DFT results

## rubidium iodide, neutral V_I, rock-salt, q = 0, unpaired electrons: 1
DFT-r2SCAN results
remark: this method missed its lab check
formation energy referenced to half an isolated I2 molecule: 4.01 eV

## chalcopyrite ZnGeP2 in I-42d, Ge on Zn's site
r²SCAN with HSE06 band edges results
full width at half maximum of the emission band at room temperature for hole capture at charge +1: 0.30 eV

## triclinic B6 Ba3 Ge2 O16 in P-1, #2, (010) facet, top layer Ba, then O, from the bulk band edges
DFT-r2SCAN results
EA: 0.13 eV

## Cu2Hg0.25Fe0.75GeS4 in I-42m, #121, random mixed crystal
DFT-r2SCAN results
average sphere-integrated spin moment magnitude per Fe atom: 3.22 μB